Cr23C6 [Fm-3m], Ge at the Cr position (Ge_Cr) (12-fold site), 1 out of 23 / DFT (LDA) / density of states within about 0.4 eV of the Fermi energy: 0.788 states/eV per atom